First-principles data

According to PBEsol, a silicon substitutional on iron (4-fold site) in iron(II,III) oxide in I41/amd, No. 141 (site fraction 1/12) has a spin polarisation near the Fermi level of -40.30 %, a net spin moment of the cell of 41.78 μB and a largest spin moment on one atom of 3.743 μB.
At the HSE06 level, a substitutional chromium dopant in gray tin (tin) (site fraction 1/32) (remark: doubtful) shows a spin polarisation near the Fermi level of 27.80 % and a net spin moment of the cell of 3.046 μB.
At the N12 level, a rhenium substitutional on gallium in Heusler Co2GaMn in Fm-3m, No. 225 (doped with 12.5% rhenium) (remark: doubtful: the average over energy may be far from the value at the Fermi level itself, and can even change the other way) shows a spin polarisation near the Fermi level of 58.92 %.
According to r2SCAN+rVV10, Ti2ZrMoSe8 in C2/m (remark: doubtful: differences from other cells or methods may come from unequal k-meshes, smearings or other settings) has a spin polarisation near the Fermi level of 49.04 %.
At the PBEsol level, a (100) thin film of CuHfSc (~8 Å thick, outermost Cu replaced by Li) shows a spin polarisation near the Fermi level of 0.83 %.
According to r²SCAN, Co3Cu3Pt(11-20) in R3m, No. 160 (film thickness 5.1 Å) (remark: doubtful) has a spin polarisation near the Fermi level of -30.61 %.
According to HSE06, Al2EuGa2(100) in I4/mmm, No. 139 (film thickness 8.4 Å) has a spin polarisation near the Fermi level of -7.29 % and a largest spin moment on one atom of 7.043 μB.
At the MS0 level, Al2Si3U3 in I4cm, No. 108 (remark: doubtful: the result may owe much to the strain of another method's geometry) shows a spin polarisation near the Fermi level of 19.30 % and a largest spin moment on one atom of 1.732 μB.
At the r²SCAN level, a zinc substitutional on iron in Fe2GaO9Sr3 in P-3m1, No. 164 (site fraction 1/6) (remark: doubtful) shows a spin polarisation near the Fermi level of -7.25 %.
According to mBEEF, a neutral silver-site vacancy (next to 11 Ag and 1 Cr) in Ag8Cr in I4/mmm, No. 139 (supercell of 27 atoms) (remark: doubtful) has a spin polarisation near the Fermi level of -10.16 %.
At the HSE06 level, a chromium substitutional on gold in δ-AuSn (site fraction 1/16) shows a spin polarisation near the Fermi level of -5.06 % and a largest spin moment on one atom of 4.001 μB.
According to PBEsol, a molybdenum substitutional on niobium in double perovskite barium dysprosium niobate (site fraction 1/4) has a spin polarisation near the Fermi level of -93.70 % and a net spin moment of the cell of 19 μB.
At the PBEsol level, Mg4MnNi7 in P2/m, No. 10 (far configuration) (remark: doubtful) shows a spin polarisation near the Fermi level of 4.06 % and a net spin moment of the cell of 6.552 μB.
According to HSE06, La2Mo2O7 in I41/amd, No. 141 has a spin polarisation near the Fermi level of 100 % and a largest spin moment on one atom of 1.359 μB.
According to SOGGA, a neutral vanadium interstitial in Ba3Hf2O9V in P-3m1, No. 164 (supercell of 30 atoms) has a spin polarisation near the Fermi level of 77.72 %, a net spin moment of the cell of 6.634 μB and a largest spin moment on one atom of 2.445 μB.
At the PBEsol level, ErFe2Si2(100) in I4/mmm, No. 139 (film thickness 3.9 Å) shows a spin polarisation near the Fermi level of -68.96 % and a largest spin moment on one atom of 2.455 μB.
According to HSE06, a manganese substitutional on iron in FeZr3 in P4/mmm, No. 123 (site fraction 1/8) (remark: doubtful: the run may have ended in a false, metastable or unconverged electronic or spin state) has a spin polarisation near the Fermi level of -5.53 %, a net spin moment of the cell of 6.334 μB and a largest spin moment on one atom of 1.975 μB.
According to r²SCAN, a neutral nickel-site vacancy (site 1 of 2) in CuMg5Ni2O8 in P4/mmm, No. 123 (supercell of 32 atoms) (remark: doubtful) has a spin polarisation near the Fermi level of 38.70 % and a net spin moment of the cell of 5.963 μB.
At the HISS level, neutral antisite iron on the silicon sublattice (next to 1 Fe and 2 Si) in Fe2Hf3Si4 in C2/m, No. 12 (supercell of 36 atoms) shows a spin polarisation near the Fermi level of -7.26 % and a largest spin moment on one atom of 2.626 μB.
According to HSE06, a manganese substitutional on ruthenium in Pd7Ru in Fm-3m, No. 225 (site fraction 1/4) has a spin polarisation near the Fermi level of -73.91 % and a largest spin moment on one atom of 4.614 μB.
According to r²SCAN, a manganese substitutional on iron (14-fold site) in Al2Fe3Ga in P4/mmm, No. 123 (site fraction 1/12) (remark: doubtful: the average over energy may be far from the value at the Fermi level itself, and can even change the other way) has a spin polarisation near the Fermi level of -37.66 %.
According to r²SCAN, C14 HfMn2 in P63/mmc has a spin polarisation near the Fermi level of 27.44 % and a largest spin moment on one atom of 2.440 μB.
According to PBEsol, Ag3CuCo2Sn2 in R-3m (remark: doubtful) has a spin polarisation near the Fermi level of -19.37 % and a largest spin moment on one atom of 0.317 μB.
At the HSE06 level, CrN5Nb4(100) in I4/m, No. 87 (film thickness 10.3 Å) shows a spin polarisation near the Fermi level of 11.79 % and a largest spin moment on one atom of 3.060 μB.